Task: estimate the DD-r²SCANH with spin-orbit coupling result for CsLaCdSe₃ (space group Cmcm).
Answer: excess of the least direct gap over the band gap by DD-r2SCANH 0.00 eV

Task: estimate the DD-r²SCANH with spin-orbit coupling result for CuGa3As2Se2 (space group P-4m2).
Answer: excess of the least direct gap over the band gap by DD-r2SCANH 0.00 eV

Q: What does DD-r²SCANH with spin-orbit coupling give for GeF₄ (space group I4̄3m)?
A: The excess of the least direct gap over the band gap by DD-r2SCANH is 0.20 eV.

Q: What does DD-r²SCANH with spin-orbit coupling give for ThSiO₄ (space group P2₁/c)?
A: The excess of the least direct gap over the band gap by DD-r2SCANH is 0.16 eV.